DFT results

1. SnNbS$_4$ (#10): MACE-MPA-0 (machine-learned potential) (remark: doubtful: it includes the strain energy of another functional's geometry) excess enthalpy over a mechanical mixture of P-3m1 SnS$_2$ and P-3m1 NbS$_2$ 54.50 meV atom⁻¹